First-principles data

Compound  Case  Theory  Remark  Stable charge state across the a-InGaZnO<sub>4</sub> band gap [e]
near-interface oxygen vacancy in a-SiO<sub>2</sub>/a-InGaZnO<sub>4</sub>  1.3 Å into the amorphous InGaZnO4 from interface 1  DFT-HSE06  one site in one model; shallow levels aren't counted; a lower structure may be missing  2
near-interface oxygen vacancy in a-HfO<sub>2</sub>/a-InGaZnO<sub>4</sub>  0.7 Å into the amorphous HfO2 from interface 2, at a site bonded to 2 Hf + 1 Zn  TASK  one site in one model; shallow levels aren't counted; a lower structure may be missing  2
oxygen-vacancy–fluorine complex near the interface of an amorphous Al<sub>2</sub>O<sub>3</sub> film on amorphous InGaZnO<sub>4</sub>  6.6 Å into the amorphous InGaZnO4 from interface 2  DFT-r2SCAN  one site in one model; shallow levels aren't counted  1